NH₂N* dissociation into NH₂* and N* on the N-terminated ε-TaN(101̄1) surface by harmonic transition-state theory on r²SCAN+rVV10//rev-vdW-DF2 (remark: the same calculation in rev-vdW-DF2 missed its lab check on barriers) => log10 of the forward rate constant in s⁻¹ (200 °C) 8.6, log10 of the forward rate constant in s⁻¹ (300 °C) 9.5, log10 of the forward rate constant in s⁻¹ (400 °C) 10.1, log10 of the backward rate constant in s⁻¹ (300 °C, per site at unit coverages) -11.5
the reaction MoO2I2* → MoO2I* + I* on Mo(321) by harmonic transition-state theory on RPBE//rev-vdW-DF2 (remark: it probably has a faster way to split) => log10 of the forward rate constant in s⁻¹ (200 °C) 11.2, log10 of the forward rate constant in s⁻¹ (300 °C) 11.4, log10 of the forward rate constant in s⁻¹ (400 °C) 11.6, log10 of the backward rate constant in s⁻¹ (300 °C, per site at unit coverages) 9.5, log10 of the reaction probability per collision from the gas (300 °C) 0.0
SiI₂N(CH₃)₂* decomposition to SiIN(CH₃)₂* + I* on the Si termination of C49-TiSi₂(021) in the a < c < b cell setting by harmonic transition-state theory on optB88-vdW//rev-vdW-DF2 (remark: the same calculation in rev-vdW-DF2 missed its lab check on barriers) => log10 of the forward rate constant in s⁻¹ (200 °C) 10.7, log10 of the forward rate constant in s⁻¹ (300 °C) 11.0, log10 of the forward rate constant in s⁻¹ (400 °C) 11.3, log10 of the backward rate constant in s⁻¹ (300 °C, per site at unit coverages) 4.9
dissociation of CH₂C(C)NH₂* into CH₂CC* and NH₂* on Mo/N-terminated β-Mo₂N(001) by harmonic transition-state theory on optB88-vdW//rev-vdW-DF2 (remark: the same calculation in rev-vdW-DF2 missed its lab check on barriers; the program warned about an electronic state) => log10 of the forward rate constant in s⁻¹ (200 °C) 4.0, log10 of the forward rate constant in s⁻¹ (300 °C) 5.7, log10 of the forward rate constant in s⁻¹ (400 °C) 7.0, log10 of the backward rate constant in s⁻¹ (300 °C, per site at unit coverages) 1.4
dissociation of adsorbed SiCl₂N(CH₃)₂ into adsorbed N(CH₃)₂ and SiCl₂ on the Si-terminated CoSi₂(111) surface by harmonic transition-state theory on RPBE//rev-vdW-DF2 => log10 of the forward rate constant in s⁻¹ (200 °C) 5.4, log10 of the forward rate constant in s⁻¹ (300 °C) 6.8, log10 of the forward rate constant in s⁻¹ (400 °C) 7.8, log10 of the backward rate constant in s⁻¹ (300 °C, per site at unit coverages) 9.0
the reaction CHCO* → CHC* + O* on Rh(111) by harmonic transition-state theory on r²SCAN+rVV10//rev-vdW-DF2 (remark: the same calculation in rev-vdW-DF2 missed its lab check on barriers; the slab's lower magnetic state isn't used) => log10 of the forward rate constant in s⁻¹ (200 °C) -6.6, log10 of the forward rate constant in s⁻¹ (300 °C) -3.3, log10 of the forward rate constant in s⁻¹ (400 °C) -0.9, log10 of the backward rate constant in s⁻¹ (300 °C, per site at unit coverages) -2.7
the reaction Al(CH3)F2* → Al(CH3)F* + F* on Al-terminated Al3Ti(110) by harmonic transition-state theory on r²SCAN+rVV10//rev-vdW-DF2 (remark: the same calculation in rev-vdW-DF2 missed its lab check on barriers) => log10 of the forward rate constant in s⁻¹ (200 °C) 5.9, log10 of the forward rate constant in s⁻¹ (300 °C) 7.2, log10 of the forward rate constant in s⁻¹ (400 °C) 8.1, log10 of the backward rate constant in s⁻¹ (300 °C, per site at unit coverages) 11.3, log10 of the reaction probability per collision from the gas (300 °C) 0.0
the reaction Al(C2H5)(Cp)* → Al(Cp)* + C2H5* on Al-terminated θ-CuAl2(001) by harmonic transition-state theory on RPBE//rev-vdW-DF2 (remark: a bond is so stretched that an adsorbate may be little more than its pieces; the path may not begin at the reactant's pose) => log10 of the forward rate constant in s⁻¹ (200 °C) 5.9, log10 of the forward rate constant in s⁻¹ (300 °C) 6.9, log10 of the forward rate constant in s⁻¹ (400 °C) 7.7
step in which adsorbed CH₃N(CH)CH₃ and adsorbed O react to give adsorbed CH₃N(C)CH₃ and adsorbed OH on Ru(0001) by harmonic transition-state theory on RPBE//rev-vdW-DF2 => log10 of the forward rate constant in s⁻¹ (200 °C, per site at unit coverages) 2.0, log10 of the forward rate constant in s⁻¹ (300 °C, per site at unit coverages) 4.1, log10 of the forward rate constant in s⁻¹ (400 °C, per site at unit coverages) 5.5, log10 of the backward rate constant in s⁻¹ (300 °C, per site at unit coverages) 2.8
decomposition of surface-bound CH₃CCH to CH₃CC* and H* on Ru/Si-terminated CsCl-type RuSi (110) by harmonic transition-state theory on rev-vdW-DF2 (remark: this method missed its lab check on barriers) => log10 of the forward rate constant in s⁻¹ (200 °C) 5.4, log10 of the forward rate constant in s⁻¹ (300 °C) 6.9, log10 of the forward rate constant in s⁻¹ (400 °C) 8.0, log10 of the backward rate constant in s⁻¹ (300 °C, per site at unit coverages) 7.3, log10 of the reaction probability per collision from the gas (300 °C) 0.0
the reaction Ir(cod)(Cp)* → Ir(cyclo[CCH2CH2CHCHCH2CH2CH])(Cp)* + H* on Ir(111), cod: 1,5-cyclooctadiene by harmonic transition-state theory on RPBE//rev-vdW-DF2 (remark: the reactant is unbound in this method, so this means little) => log10 of the forward rate constant in s⁻¹ (200 °C) -2.0, log10 of the forward rate constant in s⁻¹ (300 °C) 0.5, log10 of the forward rate constant in s⁻¹ (400 °C) 2.2
dissociation of adsorbed HN(CH₃)₂ into N(CH₃)₂* and H* on Si-terminated NiSi₂(111) by harmonic transition-state theory on rev-vdW-DF2 (remark: this method missed its lab check on barriers) => log10 of the forward rate constant in s⁻¹ (200 °C) 3.8, log10 of the forward rate constant in s⁻¹ (300 °C) 5.4, log10 of the forward rate constant in s⁻¹ (400 °C) 6.5, log10 of the backward rate constant in s⁻¹ (300 °C, per site at unit coverages) 2.5, log10 of the reaction probability per collision from the gas (300 °C) -2.2
the reaction COOH* → COH* + O* on Pt(111) by harmonic transition-state theory on optB88-vdW//rev-vdW-DF2 (remark: the same calculation in rev-vdW-DF2 missed its lab check on barriers) => log10 of the forward rate constant in s⁻¹ (200 °C) -11.0, log10 of the forward rate constant in s⁻¹ (300 °C) -6.8, log10 of the forward rate constant in s⁻¹ (400 °C) -3.9, log10 of the backward rate constant in s⁻¹ (300 °C, per site at unit coverages) -1.5
reaction Mo(N(CH3)2)3* → Mo(N(CH3)2)2* + N(CH3)2* on Si-terminated hexagonal MoSi2(10-11) by harmonic transition-state theory on RPBE//rev-vdW-DF2 (remark: the saddle has no imaginary mode on a rigid slab) => log10 of the forward rate constant in s⁻¹ (200 °C) 13.0, log10 of the forward rate constant in s⁻¹ (300 °C) 13.1, log10 of the forward rate constant in s⁻¹ (400 °C) 13.1, log10 of the backward rate constant in s⁻¹ (300 °C, per site at unit coverages) 2.4
the reaction CoH(PF2)(PF3)* → CoH(PF2)* + PF3* on Al/Co-terminated CoAl(110) by harmonic transition-state theory on optB88-vdW//rev-vdW-DF2 (remark: the same calculation in rev-vdW-DF2 missed its lab check on barriers; an earlier saddle may be higher) => log10 of the forward rate constant in s⁻¹ (200 °C) 5.0, log10 of the forward rate constant in s⁻¹ (300 °C) 6.3, log10 of the forward rate constant in s⁻¹ (400 °C) 7.2, log10 of the backward rate constant in s⁻¹ (300 °C, per site at unit coverages) 6.0
the reaction Al(CH3)F2* → AlF2* + CH3* on Al/Ir-terminated IrAl(110) by harmonic transition-state theory on rev-vdW-DF2 (remark: this method missed its lab check on barriers; an earlier saddle may be higher; only an estimate, as no saddle converged) => log10 of the forward rate constant in s⁻¹ (200 °C) 10.5, log10 of the forward rate constant in s⁻¹ (300 °C) 10.8, log10 of the forward rate constant in s⁻¹ (400 °C) 11.1, log10 of the backward rate constant in s⁻¹ (300 °C, per site at unit coverages) 9.3, log10 of the reaction probability per collision from the gas (300 °C) 0.0
Hf(NH₂)I₂* → HfI₂* + NH₂* on Hf/N-terminated HfN(100) by harmonic transition-state theory on r²SCAN+rVV10//rev-vdW-DF2 (remark: the same calculation in rev-vdW-DF2 missed its lab check on barriers) => log10 of the forward rate constant in s⁻¹ (200 °C) 0.2, log10 of the forward rate constant in s⁻¹ (300 °C) 2.4, log10 of the forward rate constant in s⁻¹ (400 °C) 4.0
surface reaction Si₂Cl₆(ads) → SiCl₂SiCl₃(ads) + Cl(ads) on Ni/Si-terminated NiSi(111) with 2.6 Si adatoms per nm², slab cell with a surface area of 1.16 nm² by harmonic transition-state theory on RPBE//rev-vdW-DF2 (remark: the reactant is unbound in this method, so this means little) => log10 of the forward rate constant in s⁻¹ (200 °C) 3.9, log10 of the forward rate constant in s⁻¹ (300 °C) 5.4, log10 of the forward rate constant in s⁻¹ (400 °C) 6.4
the reaction AlHBr* → AlH* + Br* on Al/Sc-terminated Al3Sc(111) by harmonic transition-state theory on RPBE//rev-vdW-DF2 => log10 of the forward rate constant in s⁻¹ (200 °C) 9.1, log10 of the forward rate constant in s⁻¹ (300 °C) 9.8, log10 of the forward rate constant in s⁻¹ (400 °C) 10.2, log10 of the backward rate constant in s⁻¹ (300 °C, per site at unit coverages) 10.5
dissociation of adsorbed SiCl₃N(CH₃)₂ into SiCl₂N(CH₃)₂* and Cl* on Si-terminated NbSi₂(101̄2) by harmonic transition-state theory on r²SCAN+rVV10//rev-vdW-DF2 (remark: the same calculation in rev-vdW-DF2 missed its lab check on barriers) => log10 of the forward rate constant in s⁻¹ (200 °C) 5.4, log10 of the forward rate constant in s⁻¹ (300 °C) 6.5, log10 of the forward rate constant in s⁻¹ (400 °C) 7.3, log10 of the backward rate constant in s⁻¹ (300 °C, per site at unit coverages) -6.3, log10 of the reaction probability per collision from the gas (300 °C) -5.3
surface step H₂* + O* → OH* + H* over Si-terminated WSi₂(112) (tetragonal phase) by harmonic transition-state theory on optB88-vdW//rev-vdW-DF2 (remark: the same calculation in rev-vdW-DF2 missed its lab check on barriers; the surface itself rearranges) => log10 of the forward rate constant in s⁻¹ (200 °C, per site at unit coverages) 1.1, log10 of the forward rate constant in s⁻¹ (300 °C, per site at unit coverages) 2.5, log10 of the forward rate constant in s⁻¹ (400 °C, per site at unit coverages) 3.5, log10 of the backward rate constant in s⁻¹ (300 °C, per site at unit coverages) -1.4
Ti(HF)(NH)F* → Ti(NH)F* + HF* on N/Ti-terminated TiN(100) by harmonic transition-state theory on RPBE//rev-vdW-DF2 (remark: freeing the products takes more than this barrier; a reactant or product has no intact minimum) => log10 of the forward rate constant in s⁻¹ (200 °C) 11.8, log10 of the forward rate constant in s⁻¹ (300 °C) 12.0, log10 of the forward rate constant in s⁻¹ (400 °C) 12.2
dissociation of adsorbed SiClI₃ into adsorbed SiI₃ and an adsorbed Cl atom on Ni-terminated δ-Ni₂Si(100) (axes b < a < c) by harmonic transition-state theory on r²SCAN+rVV10//rev-vdW-DF2 (remark: the same calculation in rev-vdW-DF2 missed its lab check on barriers; DFT didn't follow the whole path) => log10 of the forward rate constant in s⁻¹ (200 °C) 11.0, log10 of the forward rate constant in s⁻¹ (300 °C) 11.2, log10 of the forward rate constant in s⁻¹ (400 °C) 11.3, log10 of the backward rate constant in s⁻¹ (300 °C, per site at unit coverages) -2.9, log10 of the reaction probability per collision from the gas (300 °C) 0.0
the reaction TiF4* + AlH3* → AlH3F* + TiF3* on Al-terminated γ-TiAl(110) by harmonic transition-state theory on RPBE//rev-vdW-DF2 => log10 of the forward rate constant in s⁻¹ (200 °C, per site at unit coverages) 6.6, log10 of the forward rate constant in s⁻¹ (300 °C, per site at unit coverages) 7.8, log10 of the forward rate constant in s⁻¹ (400 °C, per site at unit coverages) 8.6
step in which adsorbed CH₃CH₂OH and adsorbed F react to give adsorbed CH₃CH₂O and adsorbed HF on W(110) by harmonic transition-state theory on RPBE//rev-vdW-DF2 (remark: a lower minimum lies just before the saddle) => log10 of the forward rate constant in s⁻¹ (200 °C, per site at unit coverages) 8.9, log10 of the forward rate constant in s⁻¹ (300 °C, per site at unit coverages) 9.6, log10 of the forward rate constant in s⁻¹ (400 °C, per site at unit coverages) 10.1
the reaction AlCpI2* → AlI2* + (Cp)* on Al/Ni-terminated NiAl(110) by harmonic transition-state theory on RPBE//rev-vdW-DF2 => log10 of the forward rate constant in s⁻¹ (200 °C) 5.9, log10 of the forward rate constant in s⁻¹ (300 °C) 6.8, log10 of the forward rate constant in s⁻¹ (400 °C) 7.4, log10 of the backward rate constant in s⁻¹ (300 °C, per site at unit coverages) 8.6, log10 of the reaction probability per collision from the gas (300 °C) -8.0